Computed values

- SrCa2Al6C6 in P-3m1, (0001) surface: the study of adsorption in HSE06 (starting from r²SCAN's structures) adsorption energy E_ads of H at the HSE06 level -1.10 eV
- orthorhombic samarium oxycarbonate in Cmcm, orthorhombic: r²SCAN shear modulus G 61 GPa, elastic modulus 159 GPa